Calculated properties

compound & case & functional & mean W-W bond length between it and the surface before the kick [Å] & pre-recoil W–F bond distance between the kicked species and the surface [Å] & pre-recoil F–W bond distance between the kicked species and the surface [Å] & W-F bond length within the group before the kick [Å] & net Bader charge on the group before the kick [e] & Bader charge on the kicked W atom before the kick [e] \\
\hline
clean W(110) surface after addition of 4.7 F/nm² & recoil ejection of WF from the surface, outward normal recoil on the WF moiety as a whole, bridging ligands shared with neighbours included, surface coordination 10 W-W/1 W-F/1 F-W, W 1.52 Å down from the highest atom, 0.85 nm² surface cell, 0 K & DFT-r2SCAN & 2.92 & 2.48 & 2.10 & 2.13 & -0.36 & 0.32 \\